Simulation summary

Compound, Symmetry, Case, Functional, Remark, Fermi contact term of the ¹¹⁹Sn hyperfine interaction [MHz], ¹¹⁹Sn dipolar hyperfine coupling T (A∥ = a_iso + 2T) [MHz]
rutile SnO2, P4_2/mnm, "complex of Ta on the Sn site and Al on the Sn site (Ta_Sn–Al_Sn), charge +1, spin 1/2, about Cs symmetry, nucleus: Sn with 6 O at 2.05 to 2.10 Å, 4.64 Å from the atom with the most spin, mean of 2 alike", PBEsol on HSE06 geometries, the isotropic part lacks core polarization, 44.1, -0.33